When monoclinic Ag1 H1 N2 O6 (C2/c, #15) is calculated with DFT-HSE06, the calculated band gap is 4.5 eV. When GdCo9Si2 (I41/amd) is calculated with DFT-r2SCAN, the occupation n_3p per Si atom is 3.2 and the centroid of the occupied Si 3p PDOS (EF = 0) is -4.78 eV. We ran DFT-r2SCAN on tetragonal As1 Ge2 La4 (I-42d, #122) and found that its average Bader volume of La is 24.8 Å³, its average Bader volume of Ge is 35.1 Å³ and its average Bader volume of As is 34.2 Å³. We ran DFT-r2SCAN on CaPdGa2Al (Imm2) and found that its unscreened plasma frequency is 5.99 eV, its rms band velocity at the Fermi level is 8.42 ×10⁵ m/s, its figure of merit ρ0λ is 11.9 ×10⁻¹⁶ Ω m², its ωp,min is 5.84 eV, its largest intraband plasma frequency is 6.19 eV and its product of resistivity and electron mean free path along the most favourable axis is 11.5 ×10⁻¹⁶ Ω m².